We ran r²SCAN on oxygen at an interstitial site in TiC [Fm-3m] (O_C plus the kicked-out C atom, p_H<sub>2</sub>O = p_H<sub>2</sub> = 1 bar, competing compounds not considered) (remark: not checked against measurements) and found that its log10 of the solubility in O atoms per host atom (100 °C) is -16.9, its log10 of the solubility in O atoms per host atom (400 °C) is -10.0 and its log10 of the solubility in O atoms per host atom (800 °C) is -6.7.